Computed values

According to r²SCAN, with a whole hole, Hf5MoN6 in No. 12 (element: N, hole: whole) has a first inflection of the N K edge with a whole hole of 398.0 eV, a first peak of the N K edge with a whole hole of 399.8 eV, a cross-section at the first peak of the N K edge with a whole hole of 1.490 Mb and a tallest peak of the N K edge with a whole hole of 399.8 eV.
At the r²SCAN, with a whole hole level, Ca3VN3 in No. 63 (element: N, hole: whole) shows a first inflection of the N K edge with a whole hole of 396.4 eV, a first peak of the N K edge with a whole hole of 397.2 eV, a cross-section at the first peak of the N K edge with a whole hole of 0.993 Mb and a tallest peak of the N K edge with a whole hole of 400.0 eV.